[DFT-r2SCAN] CsNiPb4 (I4/mcm): enthalpy of formation = -0.09 eV atom⁻¹
[r2SCAN+rVV10] MgHfN2(10-14) (R-3m): IP = 4.26 eV
[r2SCAN+DMFT at 600 K with no U on the anions, paramagnetic, at long wavelengths] Y2VO5 (C2/c): static electronic refractive index (DFT+DMFT) = 2.12
[DFT-r2SCAN] MgSnP2(100) (I-42d): surface energy γ = 0.86 J/m2